Calculations on Ge1 Lu1 S1 [P4/nmm] with optB88-vdW yield a calculated electronic band gap of 0.00 eV.
With HISS, we obtain for LaAuTe [P4/nmm] a calculated electronic band gap of 0.00 eV.
Calculations on NbV2Mo3 [C2/m] with HSE06 yield a calculated electronic band gap of 0.00 eV.
Calculations on the Nb-Pd compound NbPd2 [Immm] (-3% biaxial (100) strain at constant perpendicular cell length) with HSE06 yield a calculated electronic band gap of 0.00 eV.
With TASK, we obtain for ordered In0.5Al0.5Sb [R3m] (-1.5% isotropic strain within the (0001) plane) a calculated electronic band gap of 1.32 eV.
Calculations on Zr2SnPtS8 [P3m1] (on the lattice of Ti2SnPtS8) with r2SCAN0 yield a calculated electronic band gap of 1.94 eV.
With HSEsol, we obtain for ordered ScZn0.75Cd0.25Sn [Imm2] a calculated electronic band gap of 0.00 eV.
With GW (G₀W₀@r2SCAN), we obtain for the barium manganese tungsten oxide BaMnWO6 [P312] (under uniaxial strain of -1% in the [11-20] direction) a calculated electronic band gap of 3.67 eV.
With CAM-B3LYP, we obtain for the strontium bismuth oxide SrBi2O4 [R-3m] (under uniaxial strain of +4.5% in the [11-20] direction) a calculated electronic band gap of 5.60 eV.
Calculations on the cesium thallium indium bromide CsTl2InBr4 [P2/m] (cell parameters taken from RbTl2InBr4) with DD-r2SCANH yield a calculated electronic band gap of 3.51 eV.
With GW (G₀W₀@PBE), we obtain for HfSi5C6 [R3] (-3% biaxial strain in the (0001) plane) a calculated electronic band gap of 2.15 eV.
Calculations on the barium zirconium lead oxide Ba3Zr2PbO9 [P-3m1] (-1.5% isotropic strain within the (0001) plane) with LAK yield a calculated electronic band gap of 3.57 eV.
Calculations on Ag1 As1 S4 Zn1 [I-4] with DD-RSH-CAM yield a calculated electronic band gap of 2.97 eV.
With LDA, we obtain for Br1 Te1 Y1 [Pmmn] (+1% isotropic strain within the (001) plane) a calculated electronic band gap of 1.30 eV.
Calculations on Y3HfAl8 [P3m1] with AM05 yield a calculated electronic band gap of 0.00 eV.
Calculations on ordered PbBeS0.5Se1.5 [P3m1] with GW (G₀W₀@HSE06) yield a calculated electronic band gap of 0.76 eV.
Calculations on the zirconium carbide Zr2C [P-31m] with rev-vdW-DF2 yield a calculated electronic band gap of 0.00 eV.
With PBEsol, we obtain for the indium manganese zinc fluoride In2MnZnF6 [Fm-3m] (-1% isotropic strain within the (110) plane) a calculated electronic band gap of 1.40 eV.
Calculations on GaPSSe3 [P1] (on the lattice of AlPSSe3) with HSE06 yield a calculated electronic band gap of 2.61 eV.
With evGW0@r2SCAN, we obtain for Ba2H3Br [P-3m1] a calculated electronic band gap of 4.14 eV.
Calculations on InGa5Sb6 [P3m1] with HSE06 yield a calculated electronic band gap of 0.40 eV.
With PBEsol, we obtain for Hg1 Pb3 Se2 Te2 [R-3m] a calculated electronic band gap of 0.21 eV.
Calculations on the Ag-Cu-Zn compound Ag2Cu3Zn [P4/mmm] with HISS+SOC yield a calculated electronic band gap of 0.00 eV.
With r2SCAN, we obtain for H2 Mg2 Te1 [I4/mmm] a calculated electronic band gap of 0.00 eV.